Relaxed structures from a DFT study of the gas-phase ligand exchange HfI4 + In(CH3)3 → Hf(CH3)I3 + In(CH3)2I

They can include metastable forms and fragments. Learned potentials proposed many of the starting structures.

The products' complex (3 C, 9 H, 1 Hf, 4 I and 1 In atoms, singlet), relaxed in ωB97X-D3(BJ):
18
pbc="F F F"
Hf 1.875 1.312 0.942
I 3.492 0.888 3.046
I 1.209 -1.465 1.187
I 3.155 3.492 0.029
I 1.048 0.937 -1.768
In -0.566 -1.268 -1.009
C -2.311 -0.37 -0.189
H -2.876 -1.102 0.408
H -2.964 0.013 -0.987
H -2.018 0.466 0.461
C 0.114 2.193 1.84
H -0.448 1.451 2.432
H -0.548 2.608 1.06
H 0.414 3.017 2.509
C 0.023 -2.835 -2.316
H 1.12 -2.845 -2.39
H -0.317 -3.809 -1.934
H -0.401 -2.684 -3.32

The reactants' complex (3 C, 9 H, 1 Hf, 4 I and 1 In atoms, singlet), relaxed in ωB97X-D3(BJ):
18
pbc="F F F"
Hf 1.374 -1.055 -1.066
I -1.346 -1.879 -1.449
I 1.898 -0.986 -3.695
I 3.423 0.391 -0.084
I 2.249 -3.557 -0.662
In -0.835 0.254 0.315
C -2.5 1.134 1.276
H -2.186 2.012 1.859
H -3.241 1.453 0.529
H -2.971 0.409 1.955
C 0.579 -0.979 1.486
H -0.142 -1.644 1.987
H 0.989 -0.266 2.217
H 1.424 -1.645 1.244
C 0.244 1.36 -1.268
H -0.618 1.66 -1.885
H 0.645 2.241 -0.746
H 1.016 1.099 -2.013
